Simulation summary

r2SCAN+rVV10 gives interstitial Ti in 2H-MoS2 in P63/mmc (remark: this charge state isn't settled) a shortest Ti–S bond length, q = 0 of 2.33 angstrom.